First-principles data

| compound | space group | method | remark | E_form [eV atom⁻¹] |
|---|---|---|---|---|
| tetragonal ZrInTe | P4/nmm, tetragonal | DFT (PBEsol) | - | -0.33 |
| rhombohedral NiRh3La2 | R-3m, rhombohedral | MACE-MPA-0 (machine-learned potential) | - | -0.65 |
| trigonal Rh2Sc3 | P-3m1, trigonal | PET-OMat-S (machine-learned potential) | - | -0.75 |
| hexagonal PtRhTa | P6_3/mmc, hexagonal | HSE06 hybrid DFT | - | -0.71 |
| trigonal NiV2 | P-3m1, trigonal | RPA@r²SCAN | - | 0.00 |
| rhombohedral Ga7P4Sb3 | R3m, rhombohedral | DFT (PBEsol) | - | -0.20 |
| monoclinic Ti2InTlO7 | C2, monoclinic | r²SCAN+D3(BJ)-ATM | - | -2.39 |
| Zr2As | I4/mmm | r2SCAN meta-GGA | - | -1.02 |
| cubic ordered MgZn0.25Cd0.75Ga | P-43m, cubic | HSE06 hybrid DFT | - | 0.02 |
| orthorhombic Ga3In2P3O3 | Pmm2, orthorhombic | SCAN+rVV10 | doubtful: it includes the strain energy of another functional's geometry | -0.91 |
| BaAl2SnO6 | P-3m1 | r²SCAN+D3(BJ) | - | -2.51 |
| tetragonal BiSr4Te2Br | I4/mmm, tetragonal | GAM | - | -1.22 |
| orthorhombic Al3Cu2Rh | Cmmm, orthorhombic | MACE-MPA-0 (machine-learned potential) | - | -0.52 |
| tetragonal GaSc2Y3N6 | P4/mmm, tetragonal | r2SCAN meta-GGA | - | -1.59 |
| tetragonal ordered GaP0.25As0.25Sb0.5 | P-4m2, tetragonal | SCAN+rVV10 | - | -0.20 |
| InGaTe3 | P21/m | r²SCAN+rVV10 | - | -0.30 |
| orthorhombic InScO3 | Pmn2_1, orthorhombic | vdW-DF2 | - | -2.62 |
| monoclinic NbBiBa2O6 | C2/m, monoclinic | rSCAN | doubtful: it includes the strain energy of another functional's geometry | -2.69 |
| cubic Ru2Nb | Fd-3m, cubic | HSE06 hybrid DFT | - | -0.05 |
| V3Ag | Cmmm | SCAN | doubtful: it includes the strain energy of another functional's geometry | 0.13 |
| tetragonal Ga4Co3Mn | P4/mmm, tetragonal | rVV10 | - | -0.18 |
| hexagonal Ga3Cu2Ca | P6/mmm, hexagonal | GAM | - | -0.23 |
| orthorhombic Y2GeO5 | Cmc2_1, orthorhombic | optB88-vdW | doubtful: it includes the strain energy of another functional's geometry | -3.11 |
| RuCuAl2 | R3m | HSE06 hybrid DFT | - | -0.36 |